Calculated properties

When Ca on Hf's site next to interstitial Cu in monoclinic HfO2 [P21/c] (charge +2, spin 1/2, about C1 symmetry, nucleus: Cu with 4 O at 1.80 to 1.83 Å, 1 Ca at 2.56 Å and 1 Hf at 2.60 Å, part of the defect, 3.86 Å from the atom with the most spin) is calculated with hybrid DFT (HSE06) (remark: transition-metal guests' couplings missed their lab check), the principal ⁶³Cu hyperfine value (smallest in size) is -1.69 MHz, the principal ⁶³Cu hyperfine value (middle in size) is -2.38 MHz, the principal ⁶³Cu hyperfine value (largest in size) is -2.73 MHz and the core-polarization part of the isotropic ⁶³Cu hyperfine coupling is 0.39 MHz. When the copper–tin complex (Cu_Zn–Sn_Zn) in B4 ZnO (charge +2, spin 1/2, about C1 symmetry, nucleus: Cu with 4 O at 1.89 to 2.30 Å, part of the defect and with the most spin) is calculated with hybrid DFT (HSE06) (remark: transition-metal guests' couplings missed their lab check; much of the isotropic part may be the PAW potential's error; the orbital term is left out, and may be large), the principal ⁶³Cu hyperfine value (smallest in size) is 25.3 MHz, the principal ⁶³Cu hyperfine value (middle in size) is 54.0 MHz, the principal ⁶³Cu hyperfine value (largest in size) is -820 MHz and the core-polarization part of the isotropic ⁶³Cu hyperfine coupling is -238 MHz. When Cu on Hf's site in HfSiO4 [I41/amd] (charge 0, spin 3/2, about Cs symmetry, nucleus: Cu with 6 O at 1.98 to 2.18 Å, part of the defect and with the most spin) is calculated with hybrid DFT (HSE06) (remark: transition-metal guests' couplings missed their lab check; a lower, rearranged state exists; the ground state is unsure; much of the isotropic part may be the PAW potential's error; the orbital term is left out, and may be large), the principal ⁶³Cu hyperfine value (smallest in size) is -145 MHz, the principal ⁶³Cu hyperfine value (middle in size) is -188 MHz, the principal ⁶³Cu hyperfine value (largest in size) is -209 MHz and the core-polarization part of the isotropic ⁶³Cu hyperfine coupling is -112 MHz.